First-principles data

According to PBEsol, monoclinic Pt8GeSi7 in Pm has a cell length a of 5.608 Å, a unit-cell parameter b of 7.239 Å, a unit-cell edge length c of 5.934 Å and a lattice angle β of the conventional cell of 90.09 degrees.